First-principles data

Calculations on the reaction N-H* + MoCl5 → N-MoCl4* + HCl at a full inhibitor layer of butanoic acid (bound by nPrCOOH + NH2* → C4H7O2* + NH3; 4.3 per nm²) on amorphous Si3N4 with 4.3 NH2 and 4.3 NH per nm² (1.16 nm² cell) with r2SCAN+rVV10 (remark: not checked against measurements; from a constrained structure, not a true saddle; its edge-sharing tetrahedra may be unusually reactive; one patch of a glass that a learned potential made; the slab has a lower form) yield a TS energy relative to separated reactants of 1.18 eV and a change in transition-state energy due to the inhibitor (inhibited − uninhibited, most favorable site on each) of 2.18 eV.
Calculations on wurtzite GaN with Gd on 8.33% of the cation sites (stress-free, one quasi-random Ga44Gd4N48 cell) with r2SCAN (remark: not checked against measurements) yield a lattice parameter a of 3.242 Å and a cell length c of 5.232 Å.
With PBE0-D3(BJ) on r2SCAN+rVV10 geometries, we obtain for the reaction Si-C + HF → Si-F + H-C of one molecule with one Si-C bond in hydrogen-free silicon oxycarbide glass with 9 atomic percent carbon (simulated as Si42C10O64) (at one 1.97 Å bond picked for a low transition state, with the attacked Si bonded to 2 O and 2 C, and the leaving C to 4 Si at angles of 84°, 104° and 129° to the bond) (remark: the same calculation in r2SCAN+rVV10 missed its lab check on reaction energies; the glass is a bond-switching model) a ΔE_rxn (vs. free molecule + empty glass, negative = favourable) of -0.70 eV.
With HSE06, we obtain for an Ag_i center in low quartz (SiO2) (net spin 0 μB at charge +1 and 1 μB at charge 0) (remark: one charge is never the lowest (negative U); such values missed their lab check) an E_rel (q = +1, from the q = 0 geometry) of 2.35 eV.
With LC-ωPBE-D3(BJ)/SMD//B3LYP-D4, we obtain for the aqueous cleavage of the Ge-Ge bond of Ge(GeH3)(OH)2-GeH3 (a cluster model of germanium) by two HF (3 further explicit waters, etchant at 1 mol/L, its parts already together, an alternative to the lowest path found, direct path with no adduct) (remark: this method missed its lab check; ωB97M-V's barriers for Ge and SiGe are far above those from measured etch rates) a ΔG‡ at 25 °C (maximum rise in G from the reactants or any prior minimum) of 166.3 kJ/mol.
Calculations on AlCl* on Mo(321) with RPBE//rev-vdW-DF2 (remark: the same calculation in rev-vdW-DF2 missed its lab check on binding energies) yield a harmonic-oscillator adsorption free energy at 10 Pa, 200 °C of -1.78 eV, a harmonic-oscillator adsorption free energy at 10 Pa, 300 °C of -1.53 eV and a harmonic-oscillator adsorption free energy at 10 Pa, 400 °C of -1.29 eV.
Calculations on a dangling bond on a Ga atom back-bonded to two As and one O, near the interface between Al2O3 and In0.5Ga0.5As(001) terminated by cations (0.5 Å into the In0.5Ga0.5As from interface 1, the upper cation-terminated (001) face of In0.5Ga0.5As against Al2O3, total charge 0, reaction: Ga• + H2O → Ga-OH + H) with RPBE + transition-state theory with a kT/h prefactor (remark: one path at one site in one model; the released atom ends up bonded, not free; the reactants have a lower arrangement; not checked against measurements) yield a base-10 logarithm of the zero-point-corrected forward rate in s⁻¹ at 125 °C of 3.0 and a base-10 logarithm of the zero-point-corrected forward rate in s⁻¹ at 400 °C of 7.3.
With RPBE-D3//r2SCAN+rVV10, we obtain for Ti(NMe2)4 adsorbed on a free monolayer of h-BN (coverage 0.74 per nm², intact) (remark: not checked against measurements) an E_ad (negative values indicate attraction to the surface) of -0.61 eV.
With PBE0-D3(BJ)//ωB97X-D3(BJ), we obtain for the gas-phase dissociative electron attachment e⁻ + CoMe(CO) → Co(CO) + CH3⁻ (remark: not checked against measurements) a thermochemical onset at 0 K of 2.87 eV.
With r2SCAN+rVV10, we obtain for Gd-substituted polar orthorhombic Hf0.5Zr0.5O2 with Gd on 6.25% of cation sites and 1.56% of the O sites vacant to compensate it (stress-free, one quasi-random Hf15Zr15Gd2O63 cell) a mass density ρ of 8.208 g cm⁻³ and an effective IR-active phonon frequency of 301 cm-1.
Calculations on an In atom (bonded to 5 O; 3.51 Å from the defect) at interstitial H (charge -1; as a hydroxyl; nearest metals In at 2.6 Å, Zn at 2.7 Å, In at 2.7 Å, Ga at 3.0 Å and Ga at 3.1 Å) in low-density a-InGaZnO4 (ρ = 4.75 g/cm³) with r2SCAN (remark: such values missed their lab check, which had only other elements; a learned potential made the glass; metals trap two of the electrons, and in HSE06 such forms are almost never as stable as charge +1) yield a ¹¹⁵In NQCC (C_Q) of 94 MHz and an EFG asymmetry parameter η of 0.85.
With LDA, we obtain for 5-layer MoS2 with AbA BcB AbA BcB AbA stacking (sites lettered from the bottom, anions in capitals) (remark: not checked against measurements; the LDA lacks long-range dispersion) an interlayer E_bind (per interface) of 12.59 meV/Å².